Simulation summary

When Ru at the Rh position (RuRh) in ScRh<sub>2</sub>NiB (space group P4/mmm, #123) (1 in every 12 substituted) is calculated with PET-OMat-S (machine-learned potential), the substitution energy is 0.7 eV.